Ta2V3Ga (R-3m, #166) by r2SCAN → net spin moment 0.0 Bohr magnetons per atom